At the DFT (r2SCAN) level, S5 Se3 Zn8 (P3m1) ((0001) plane strained biaxially by +1%) shows a lattice constant a of 3.918 Å, a cell length c of 25.28 Å, a calculated density of 4.547 g/cm³, a nearest-neighbor distance averaged over all atoms of 2.364 Å, a shortest center-to-vertex distance in the Zn coordination polyhedron of 2.330 Å and a distance from zinc to the furthest atom in its first coordination sphere of 2.458 Å.
At the DFT (PBE) level, NdV16Ga12 (R3m) shows a lattice constant a of 13.56 Å and a cell length c of 8.158 Å.
At the DFT (r2SCAN) level, beta-BeO shows a lattice constant a of 4.612 Å, a cell length c of 2.686 Å, a calculated density of 2.908 g/cm³ and a nearest-neighbor distance averaged over all atoms of 1.614 Å. When it is measured, a = 4.75, c = 2.74 Å (β) and the density is 2.69 g/cm³ (beta, tetragonal).
At the r²SCAN+D3(BJ) level, Mo3 Re1 S8 (Imm2) ((010) plane strained biaxially by -2%) shows a lattice constant a of 3.100 Å, a unit-cell parameter b of 24.83 Å, a cell length c of 5.392 Å, a calculated density of 5.845 g/cm³, a nearest-neighbor distance averaged over all atoms of 2.382 Å and a shortest center-to-vertex distance in the Mo coordination polyhedron of 2.386 Å.
According to DFT (PBEsol), a sheet of NbW3S8 (-2.4% uniaxial strain along a shortest lattice vector) has a lattice constant a of 3.118 Å, a unit-cell parameter b of 11.13 Å, a nearest-neighbor distance averaged over all atoms of 2.397 Å, a height difference Δz between the highest and lowest atoms of 3.157 Å, a shortest center-to-vertex distance in the Nb coordination polyhedron of 2.420 Å and a distance from niobium to the furthest atom in its first coordination sphere of 2.472 Å.
According to DFT (PBE), Ge1 Ni2 Si1 (Pmn21) has a lattice constant a of 3.399 Å, a unit-cell parameter b of 5.326 Å, a cell length c of 5.735 Å, a calculated density of 6.976 g/cm³ and a nearest-neighbor distance averaged over all atoms of 2.322 Å.
According to rev-vdW-DF2, InB7N8 (Cmm2) (at 2 GPa) has a lattice constant a of 5.326 Å, a unit-cell parameter b of 12.30 Å, a cell length c of 4.580 Å, a calculated density of 3.350 g/cm³, a nearest-neighbor distance averaged over all atoms of 1.494 Å and a shortest center-to-vertex distance in the B coordination polyhedron of 1.371 Å.
At the DFT (PBEsol) level, Au1 Pd1 (R-3m) ((0001) plane strained biaxially by +0.5%) shows a lattice constant a of 2.832 Å, a cell length c of 13.66 Å, a calculated density of 15.94 g/cm³, a nearest-neighbor distance averaged over all atoms of 2.802 Å, a shortest center-to-vertex distance in the Au coordination polyhedron of 2.802 Å and a distance from gold to the furthest atom in its first coordination sphere of 2.832 Å.